PBE predicts that the (001) surface of C49 TiSi2 (space group Cmcm) (5.3 Å film) has a density of electronic states g(E) within roughly 0.2 eV on either side of the Fermi level of 0.446 states/eV per atom.